r²SCAN gives Tl2Ir2O7 [P3121] a largest atomic magnetic moment of 0.36 Bohr magnetons, a μ_0M_s of 0.13 T, a magnitude of the spin polarisation P at the Fermi energy of 28 % and an E(lowest non-FM order) − E(FM) of 8 meV per magnetic atom.
r2SCAN+D4 predicts that YZnC₆ [P6/mmm] (remark: the magnetic order is undecided) has a largest atomic magnetic moment of 0.05 Bohr magnetons, a μ_0M_s of 0.04 T and a magnitude of the spin polarisation P at the Fermi energy of 2 %.
r2SCAN+U gives CuMg₈Ni₁₅O₂₄ [Cmm2] (remark: the magnetic order is undecided) a largest atomic magnetic moment of 1.67 Bohr magnetons and a μ_0M_s of 0.03 T.
r2SCANh predicts that MnTiO₄ [Cmmm] has a largest atomic magnetic moment of 2.56 Bohr magnetons, a μ_0M_s of 0.00 T and an E(lowest non-FM order) − E(FM) of -7 meV per magnetic atom.
r2SCAN+rVV10 gives MgGeTa₂Mo₂O₁₂ [Cmmm] a largest atomic magnetic moment of 0.54 Bohr magnetons, a μ_0M_s of 0.00 T and an E(lowest non-FM order) − E(FM) of -55 meV per magnetic atom.
r²SCAN gives beta-Gd₂B₄O₉ a largest atomic magnetic moment of 6.88 Bohr magnetons, a μ_0M_s of 0.00 T and an E(lowest non-FM order) − E(FM) of -1 meV per magnetic atom.
r²SCAN predicts that Co₂HfSi [Pnma] (remark: the magnetic order is undecided) has a largest atomic magnetic moment of 0.79 Bohr magnetons, a μ_0M_s of 0.00 T, a magnitude of the spin polarisation P at the Fermi energy of 0.00 % and an E(lowest non-FM order) − E(FM) of -5 meV per magnetic atom.
r²SCAN predicts that Ca₆MnN₅ [P6₃/mcm] has a largest atomic magnetic moment of 1.63 Bohr magnetons, a μ_0M_s of 0.00 T and an E(lowest non-FM order) − E(FM) of -3 meV per magnetic atom.
r²SCAN gives Ti15Sn4WO40 [P-1] (remark: the magnetic order is undecided) a largest atomic magnetic moment of 0.46 Bohr magnetons, a μ_0M_s of 0.03 T and a magnitude of the spin polarisation P at the Fermi energy of 32 %.
r2SCAN+rVV10 predicts that Cu16Cd7AlSn7MoTe24Se8 [Cm] has a largest atomic magnetic moment of 1.88 Bohr magnetons and a μ_0M_s of 0.02 T.
r2SCAN+U+rVV10 predicts that MnSc₂O₄ [Fd3̄m] has a largest atomic magnetic moment of 4.11 Bohr magnetons, a μ_0M_s of 0.00 T and an E(lowest non-FM order) − E(FM) of -6 meV per magnetic atom.
r²SCAN gives Fe₃Pd₄ [C2/m] a largest atomic magnetic moment of 3.29 Bohr magnetons, a μ_0M_s of 1.26 T, a magnitude of the spin polarisation P at the Fermi energy of 55 % and an E(lowest non-FM order) − E(FM) of 20 meV per magnetic atom.
r²SCAN gives Mg₂FeTi₃N₆ [P2₁/m] a largest atomic magnetic moment of 3.51 Bohr magnetons, a μ_0M_s of 0.00 T, a magnitude of the spin polarisation P at the Fermi energy of 0.00 % and an E(lowest non-FM order) − E(FM) of -31 meV per magnetic atom.
r²SCAN gives MnFeCo₂ [P4/mmm] a largest atomic magnetic moment of 3.12 Bohr magnetons, a μ_0M_s of 2.30 T, a magnitude of the spin polarisation P at the Fermi energy of 46 % and an E(lowest non-FM order) − E(FM) of 191 meV per magnetic atom.
r²SCAN gives FeHfN2 [P3m1] a largest atomic magnetic moment of 3.25 Bohr magnetons, a μ_0M_s of 0.98 T, a magnitude of the spin polarisation P at the Fermi energy of 100 % and an E(lowest non-FM order) − E(FM) of 33 meV per magnetic atom.
r²SCAN predicts that Fe6CuAlC [F-43m] has a largest atomic magnetic moment of 2.44 Bohr magnetons, a μ_0M_s of 1.69 T, a magnitude of the spin polarisation P at the Fermi energy of 47 % and an E(lowest non-FM order) − E(FM) of 99 meV per magnetic atom.
r²SCAN gives Co2Pt3 [R-3m] a largest atomic magnetic moment of 2.14 Bohr magnetons, a μ_0M_s of 0.00 T, a magnitude of the spin polarisation P at the Fermi energy of 0.00 % and an E(lowest non-FM order) − E(FM) of -8 meV per magnetic atom.
r²SCAN predicts that CsNi₄As₂ [Cmmm] (remark: the magnetic order is undecided) has a largest atomic magnetic moment of 0.23 Bohr magnetons, a μ_0M_s of 0.00 T, a magnitude of the spin polarisation P at the Fermi energy of 0.00 % and an E(lowest non-FM order) − E(FM) of -1 meV per magnetic atom.
r²SCAN predicts that Sr₂Sc₇Hf₂In₃C₃O₂ [Pmm2] (remark: the magnetic order is undecided) has a largest atomic magnetic moment of 0.05 Bohr magnetons, a μ_0M_s of 0.01 T and a magnitude of the spin polarisation P at the Fermi energy of 13 %.
r²SCAN predicts that Ba₄Zr₂₇InPb₄ [Cmm2] (remark: the magnetic order is undecided) has a largest atomic magnetic moment of 0.05 Bohr magnetons, a μ_0M_s of 0.02 T and a magnitude of the spin polarisation P at the Fermi energy of 4 %.
r2SCAN+rVV10 gives Sc₈Te₇ [I4/mmm] a largest atomic magnetic moment of 0.49 Bohr magnetons, a μ_0M_s of 0.00 T, a magnitude of the spin polarisation P at the Fermi energy of 0.00 % and an E(lowest non-FM order) − E(FM) of -26 meV per magnetic atom.
r2SCAN+U+rVV10 predicts that Ni2VRe2AsO14 [P-31c] has a largest atomic magnetic moment of 1.70 Bohr magnetons, a μ_0M_s of 0.00 T and an E(lowest non-FM order) − E(FM) of -1 meV per magnetic atom.
r²SCAN predicts that NaZrSb [P4/nmm] (remark: the magnetic order is undecided) has a largest atomic magnetic moment of 0.16 Bohr magnetons, a μ_0M_s of 0.05 T and a magnitude of the spin polarisation P at the Fermi energy of 7 %.
r2SCAN+U predicts that Li₄Mg₂Mn₂Sc₃AlO₁₂ [P2] has a largest atomic magnetic moment of 4.19 Bohr magnetons, a μ_0M_s of 0.00 T and an E(lowest non-FM order) − E(FM) of -1 meV per magnetic atom.
r2SCAN+U+rVV10 gives Cu3O4 [P-1] a largest atomic magnetic moment of 0.57 Bohr magnetons, a μ_0M_s of 0.00 T and an E(lowest non-FM order) − E(FM) of -15.2 meV per magnetic atom.
r2SCAN+U predicts that cubic LaCuO₃ has a largest atomic magnetic moment of 0.77 Bohr magnetons, a μ_0M_s of 0.00 T and an E(lowest non-FM order) − E(FM) of -137 meV per magnetic atom.
r2SCAN+U gives Cu₃MoO₄ [P1̄] a largest atomic magnetic moment of 1.09 Bohr magnetons and a μ_0M_s of 0.00 T.
r2SCAN+U predicts that Cs₉K₃Mn₂W₄O₂₄ [P3̄m1] (remark: the magnetic order is undecided) has a largest atomic magnetic moment of 0.81 Bohr magnetons, a μ_0M_s of 0.03 T and an E(lowest non-FM order) − E(FM) of 0.0 meV per magnetic atom.
r2SCAN+rVV10 gives Gd3Si6N11 [P4bm] (remark: the magnetic order is undecided) a largest atomic magnetic moment of 6.92 Bohr magnetons, a μ_0M_s of 0.34 T and an E(lowest non-FM order) − E(FM) of -1 meV per magnetic atom.
r²SCAN gives Co₆O₇(OH)₅ [P2₁/m] (remark: the magnetic order is undecided) a largest atomic magnetic moment of 0.30 Bohr magnetons, a μ_0M_s of 0.00 T and an E(lowest non-FM order) − E(FM) of -1 meV per magnetic atom.
r²SCAN predicts that Rb₃GdSc₂O₆ [I4̄2d] (remark: the magnetic order is undecided) has a largest atomic magnetic moment of 6.80 Bohr magnetons, a μ_0M_s of 0.34 T and an E(lowest non-FM order) − E(FM) of 0.0 meV per magnetic atom.
r²SCAN gives Ba₃SrSn₂RuO₁₀ [Cmc2₁] a largest atomic magnetic moment of 1.10 Bohr magnetons, a μ_0M_s of 0.00 T and an E(lowest non-FM order) − E(FM) of -1 meV per magnetic atom.